[LC-ωPBE-D3(BJ)/SMD//B3LYP-D4] aqueous GeH(GeH3)2-H + OH⁻ reaction (Ge–H scission in a cluster model of Ge), explicit solvation by 6 further H2O, 1 mol dm⁻³ etchant, direct mechanism involving no adduct, as an alternative to the lowest route found (remark: this method missed its lab check; ωB97M-V's barriers for Ge and SiGe are far above those from measured etch rates): Gibbs energy barrier at 25 °C (largest rise from the reactants or any minimum reached first) = 132.4 kJ/mol
[DLPNO-CCSD(T)/CBS//B3LYP-D4 plus ωB97M-V/SMD solvation] aqueous cleavage of the B-O bond of [B(OH)F2-OSiH3]⁻ (a cluster model of borosilicate glass) by acid hydrolysis with H3O⁺, dissociative route in 1 M etchant with 3 extra explicit solvent waters (remark: this method missed its lab check; rough, as its top isn't a saddle): Gibbs energy barrier at 25 °C (largest rise from the reactants or any minimum reached first) = 50.4 kJ/mol, log10 of the Eyring rate per bond in s⁻¹ (25 °C, 1 mol/L of etchant) = 4.0
[r²SCAN-D4/SMD//B3LYP-D4] the aqueous cleavage of the Si-Si bond of Si(SiH3)F2-SiH3 (a cluster model of silicon) by HF2⁻, 3 further explicit waters, etchant at 1 mol/L, an alternative to the lowest path found, associative path (remark: this method missed its lab check; the vibrations don't confirm a saddle): Gibbs energy barrier at 25 °C (largest rise from the reactants or any minimum reached first) = 55.8 kJ/mol
[r²SCAN-D4/SMD//B3LYP-D4] aqueous-phase reaction of HF2⁻ with the hydrogen-terminated Si10 cage that cleaves the SiH(OH)-Si bond at an edge site representing the (100) surface, 3 additional explicit H₂O, etchant at 1 mol L⁻¹, associative reaction path (remark: this method missed its lab check; the vibrations don't confirm a saddle): Gibbs energy barrier at 25 °C (largest rise from the reactants or any minimum reached first) = 51.1 kJ/mol, log10 of the Eyring rate per bond in s⁻¹ (25 °C, 1 mol/L of etchant) = 3.8
[r²SCAN-D4/SMD//B3LYP-D4] the aqueous cleavage of the Si-O bond of Si(OPO(OH)2)(OSiH3)2-OSiH3 (a cluster model of SiO2) by H3PO4, 3 further explicit waters, etchant at 1 mol/L, an alternative to the lowest path found, associative path (remark: this method missed its lab check): Gibbs energy barrier at 25 °C (largest rise from the reactants or any minimum reached first) = 49.8 kJ/mol
[PBE0-D3(BJ)/SMD//B3LYP-D4] aqueous-phase Si–Br scission of SiH3-Br by the OH⁻ ion, explicit solvation by 3 extra waters, 1 molar etchant, direct channel, not via an adduct (remark: this method missed its lab check; rough, as its top isn't a saddle): Gibbs energy barrier at 25 °C (largest rise from the reactants or any minimum reached first) = 31.4 kJ/mol, log10 of the Eyring rate per bond in s⁻¹ (25 °C, 1 mol/L of etchant) = 7.3
[r²SCAN-D4/SMD//B3LYP-D4] aqueous oxidation of the Si-Ge bond of SiH-Ge at a corner of a ten-atom cage cut from silicon and capped with H, as on a (111) face, with Si elsewhere (a cluster model of SiGe) by HO2⁻, microsolvated by 3 additional H2O, c(etchant) = 1 mol/L, oxidation in multiple steps (remark: this method missed its lab check; ωB97M-V's barriers for Ge and SiGe are far above those from measured etch rates): Gibbs energy barrier at 25 °C (largest rise from the reactants or any minimum reached first) = 35.1 kJ/mol, log10 of the Eyring rate per bond in s⁻¹ (25 °C, 1 mol/L of etchant) = 6.6
[PBE0-D3(BJ)/SMD//B3LYP-D4] SiF3–OSi(OH)3 + H2O (aqueous Si–O cleavage, SiO2 cluster model), neat H₂O, associative path, 3 added explicit H₂O (remark: this method missed its lab check): Gibbs energy barrier at 25 °C (largest rise from the reactants or any minimum reached first) = 28.9 kJ/mol, log10 of the Eyring rate per bond in s⁻¹ (25 °C, in pure water) = 7.7
[LC-ωPBE-D3(BJ)/SMD//B3LYP-D4] Si–O bond cleavage in the silicon oxynitride cluster model Si(NH2)(OH)2-OSiH3 by HF2⁻ in aqueous solution, 1 M etchant, 3 more waters treated explicitly, associative channel, distinct from the lowest-lying path found (remark: this method missed its lab check): Gibbs energy barrier at 25 °C (largest rise from the reactants or any minimum reached first) = 75.8 kJ/mol
[PBE0-D3(BJ)/SMD//B3LYP-D4] aqueous-phase Br2 oxidation of the SiH2(SiH3)-SiH3 cluster model of Si at its Si-Si bond, oxidation in a single elementary step, 1 molar etchant, 3 more waters included explicitly (remark: this method missed its lab check; a lower path may exist): Gibbs energy barrier at 25 °C (largest rise from the reactants or any minimum reached first) = 61.6 kJ/mol, log10 of the Eyring rate per bond in s⁻¹ (25 °C, 1 mol/L of etchant) = 2.0
[LC-ωPBE-D3(BJ)/SMD//B3LYP-D4] aqueous GeH2(GeH3)-H + OH⁻ reaction (Ge–H scission in a cluster model of Ge), explicit solvation by 3 further H2O, 1 mol dm⁻³ etchant, direct mechanism involving no adduct, as an alternative to the lowest route found (remark: this method missed its lab check; ωB97M-V's barriers for Ge and SiGe are far above those from measured etch rates): Gibbs energy barrier at 25 °C (largest rise from the reactants or any minimum reached first) = 142.2 kJ/mol
[ωB97M-V/C-PCM//B3LYP-D4] the aqueous cleavage of the Ge-O bond of GeF3-OSiH3 (a cluster model of SiGe's oxide) by F⁻, 3 further explicit waters, etchant at 1 mol/L, an alternative to the lowest path found, associative path (remark: this method missed its lab check; rough, as a constrained structure stands in for a saddle): Gibbs energy barrier at 25 °C (largest rise from the reactants or any minimum reached first) = 47.8 kJ/mol
[ωB97M-V/SMD//B3LYP-D4] Si-O bond breaking by liquid water in a cluster model of HSQ (SiH(OSiH3)2-OSiH3), neat H₂O, associative path, 3 added explicit H₂O (remark: this method missed its lab check): Gibbs energy barrier at 25 °C (largest rise from the reactants or any minimum reached first) = 86.0 kJ/mol, log10 of the Eyring rate per bond in s⁻¹ (25 °C, in pure water) = -2.3
[LC-ωPBE-D3(BJ)/SMD//B3LYP-D4] the aqueous cleavage of the Si-N bond of Si(OH)2-NH in the ring Si(OH)2NH(SiH2NH)2 (a cluster model of silicon nitride) by OH⁻, 3 further explicit waters, etchant at 1 mol/L, an alternative to the lowest path found, associative path (remark: this method missed its lab check; ωB97M-V's Si-N barriers are far below those from measured etch rates): Gibbs energy barrier at 25 °C (largest rise from the reactants or any minimum reached first) = 57.5 kJ/mol
[PBE0-D3(BJ)/SMD//B3LYP-D4] H3PO4-assisted Si(NHSiH3)2(NH2)-NHSiH3 + H2O reaction (aqueous Si–N cleavage, silicon nitride cluster model), 3 additional explicit H₂O, etchant at 1 mol L⁻¹, associative reaction path (remark: this method missed its lab check; probably overstates the barrier, as another protonated group would leave first; another path, with a much lower barrier, may be taken instead; ωB97M-V's Si-N barriers are far below those from measured etch rates): Gibbs energy barrier at 25 °C (largest rise from the reactants or any minimum reached first, even off the path) = 55.5 kJ/mol, log10 of the Eyring rate per bond in s⁻¹ (25 °C, 1 mol/L of etchant) = 3.1
[LC-ωPBE-D3(BJ)/SMD//B3LYP-D4] the aqueous cleavage of the W-O bond of WO2(OH)-OWO2OH (a cluster model of WO3) by HF with H3O⁺, 3 further explicit waters, etchant at 1 mol/L, its parts already together, an alternative to the lowest path found, a path on which the metal first binds the new group (remark: this method missed its lab check; the metal has fewer neighbors than in many solids, so may react far more easily than its film; the metal may hold too few waters; ωB97M-V's barriers on metals are below measured ones; forms with a further bridge, which can be much lower, were left out): Gibbs energy barrier at 25 °C (largest rise from the reactants or any minimum reached first) = 50.3 kJ/mol